Simulation summary

We ran HISS on an O vacancy with added H near the interface of amorphous Al2O3 on amorphous SiO2 (0.6 Å into the amorphous Al2O3 from interface 1) (remark: one site in one model; one charge is only metastable; the glass itself may hold the carrier; the passivant doesn't stay bonded at the defect; includes a wider rearrangement of the stack; its depth differs with its charge; the same calculation in HSE06 missed its lab check) and found that its transition level above valence band of amorphous Al2O3 (+2/+1) is -0.75 eV. We ran DFT-HSE06 on vacant O site near the boundary between non-crystalline Al2O3 and non-crystalline InGa3Zn2O8 (site in the amorphous Al2O3 film, 1.9 Å off interface 2, CN = 2 (Al)) (remark: one site in one model; one charge is only metastable; not converged with the cell's size; a lower structure may be missing; this method missed its lab check) and found that its transition level above valence band of amorphous Al2O3 (+2/0) is 3.54 eV and its transition level below conduction band of amorphous Al2O3 (+2/0) is 1.90 eV.